- cubic indium monoarsenide (space group No. 216): r2SCAN+rVV10 calculated minimum vertical gap between the valence and conduction bands 0.13 eV, calculated SOC-corrected band gap 0.00 eV [lab value: band gap 0.36 eV (cubic, 300 K)]
- K2Sr3Br8 (space group C2): HSE06 hybrid DFT calculated E_gap 5.60 eV
- Ba2O7Sb2 (space group No. 74): HSE06 hybrid DFT calculated E_gap 2.86 eV
- As7O24PrTi6 (100) surface (space group No. 1): r2SCAN meta-GGA surface energy 0.75 J m-2
- FeGe2Hf (space group No. 55): r2SCAN meta-GGA maximum local moment m_max 2.52 Bohr magnetons, spontaneous magnetization 0.00 T, abs((N_↑ − N_↓)/(N_↑ + N_↓)) at EF 0.00 %, E(lowest non-FM order) − E(FM) -33 meV per magnetic atom
- dititanium carbide (space group No. 227), without spin polarization: r2SCAN meta-GGA heat of formation -0.75 eV per atom
- B2Ir5Mg2Ti (space group No. 127): r2SCAN meta-GGA heat of formation -0.66 eV per atom
- HfRu2Sc (211) surface (space group No. 225): r2SCAN+rVV10 workfunction 3.71 eV
- Hf4LiN5 (space group No. 87): r2SCAN+rVV10 shear modulus 181 GPa, elastic modulus (E) 438 GPa
- GaGe3La2Pd4 (112) surface (space group No. 115): r2SCAN meta-GGA hydrogen adsorption energy calculated with the r²SCAN functional -0.26 eV, sulfur adsorption energy calculated with the r²SCAN functional -1.60 eV, r2SCAN-calculated ΔΔE_ads(H − S) 1.33 eV
- PtZr2 (332) surface (space group No. 140): r2SCAN meta-GGA surface energy 1.88 J m-2
- In7LaS48Sc24 (space group No. 146): r2SCANh volume per atom 21.6 Å3/atom
- CdCu2SSnTe3 (space group No. 8): the study of doping limits (r2SCAN+rVV10, against HSE06's band edges) CBM energy minus n-type Fermi-level pinning energy 0.28 eV, p-type doping limit above the VBM -0.04 eV
- CuInS5Zn3 (101) surface (space group No. 20): the study of adsorption in HSE06 (starting from r2SCAN's structures) energy of oxygen adsorption with the Heyd–Scuseria–Ernzerhof (HSE06) functional 2.52 eV, energy of sulfur adsorption with the Heyd–Scuseria–Ernzerhof (HSE06) functional 0.90 eV, HSE06 adsorption energy of O relative to that of S 1.611 eV
- LaLu15O16Se8 (12-1) surface (space group No. 8): r2SCAN meta-GGA surface energy 0.73 J m-2
- Er3Ir2Li (space group No. 123): DFT (PBEsol) (remark: 4f moments left out) magnetic moment per atom 0.00 Bohr magnetons per atom
- PbTeSe3 (space group Pnma): HSE06 hybrid DFT calculated minimum vertical gap between the valence and conduction bands 1.46 eV
- CaGa4O8Sr (space group No. 44): HSE06 hybrid DFT heat of formation -2.31 eV per atom
- Ga2Mg2S3Te2 (space group No. 164): r2SCAN+rVV10 volume per atom 23.9 Å3/atom
- distrontium silicate (210) surface (space group No. 62): r2SCAN meta-GGA surface energy 0.91 J m-2
- triclinic CaO5Si2: r2SCAN+rVV10 elongation ratio of the Wulff shape 1.12, flatness of the crystal's equilibrium form 1.16, largest {hkl} Wulff area fraction 21 %, weighted surface energy of the Wulff shape 1.34 J m-2, 5 nm particle formation energy -3.071 eV per atom, Wadell sphericity of the Wulff polyhedron 0.911
- InY2 (10-12) surface (space group No. 194): DFT (PBEsol) workfunction 3.54 eV
- Fe3Ni13 (space group No. 187): r2SCAN meta-GGA calculated density 8.97 g/cc, energy relative to competing phases 20 meV per atom, cohesive energy 4.73 eV per atom, density of states at the Fermi level 0.74 per eV per atom
- Na2PtS2 (space group No. 36): HSE06+D3 volume per atom 18.6 Å3/atom
- α-stannous sulfide: the study of doping limits (r2SCAN+rVV10, against HSE06's band edges) CBM energy minus n-type Fermi-level pinning energy 0.08 eV, p-type doping limit above the VBM -0.44 eV, min(n-type doping limit below CBM, p-type doping limit above VBM) -0.44 eV
- AgCs2TaTe4 (space group No. 70): G0W0@r2SCAN (with r2SCAN's spin-orbit coupling added) calculated smallest direct gap from G0W0 with spin-orbit coupling 2.78 eV, calculated offset of the smallest direct gap above the band gap in G0W0 with SOC 0.17 eV
- Ca2Rh3Si5 (space group No. 72): r2SCAN meta-GGA volume per atom 16.4 Å3/atom
- FeMnSi2 (space group No. 4), dilute As solute: r2SCAN meta-GGA As solution enthalpy 0.81 eV, E_sol(As) at the solubility limit 1.22 eV, As-induced volume change per dopant atom 2.5 Å³, enthalpy of solution at saturation relative to that from the pure element 0.41 eV
- Bi2CaZn (space group No. 129): r2SCAN+rVV10, harmonic r2SCAN wavenumber of the lowest Γ-point optical phonon (negative when imaginary) 35 1/cm, frequency of the top phonon branch at Γ at the r2SCAN level, ignoring LO-TO splitting 172 1/cm, r2SCAN frequency of the softest cell-doubling mode (imaginary shown as negative) 16 1/cm, r2SCAN imaginary soft-mode frequency (most negative value, 0 if none) 0 1/cm, highest r2SCAN phonon frequency 172 1/cm, average phonon frequency (r2SCAN) 94 1/cm
- Ca4Hg3Sb (space group No. 229): r2SCAN meta-GGA magnetic moment per atom 0.00 Bohr magnetons per atom
- zinc blende gallium monoarsenide, neutral V_Ga: r2SCAN+rVV10 change in total cell magnetization due to one vacancy 0.00 Bohr magnetons
- bismuth orthoarsenate (100) surface (space group No. 141): r2SCAN meta-GGA E_vac − E_VBM 7.62 eV